crystal, space group, method, wavelength at the reflectance minimum [nm], reflectance at the dip [%]
Y3Ir2Ge3, Cmcm, r²SCAN, 560, 40
Mg6Pd2Ag, "P-3m1, trigonal", r²SCAN, 620, 57
Sc4RuAl, F-43m, r²SCAN, 670, 53
K2NiF4-type Sr2CoO4, -, r2SCAN+U, 660, 23